r²SCAN molecular dynamics run on initially clean Cu(111) with 9.1 F atoms added per nm², recoil ejection of CuF from the surface, kick along the outward normal to the group CuF as a whole with ligands that it shared with its neighbours, which has 9 Cu-Cu, 1 Cu-F and 2 F-Cu bonds to the surface and whose Cu lies 1.33 Å below the highest atom, 0.66 nm² cell at 0 K, one trajectory after a recoil of 6.213 eV (remark: may be off, as the trajectory didn't conserve energy well) finished: perpendicular kinetic energy E_⊥ of CuF at 138.24 fs = 1.17 eV, perpendicular kinetic energy E_⊥ of CuF at 172.67 fs = 0.77 eV